{"formula": "aqueous [SbBr(OH)2(H2O)]", "case": "seesaw, singlet", "xc": "B3LYP-D4/C-PCM with no outer waters", "O–H bond length of the H with the most positive partial charge [Å]": 0.973, "zero-point energy [kJ/mol]": 130.4, "CN(Sb)": 4}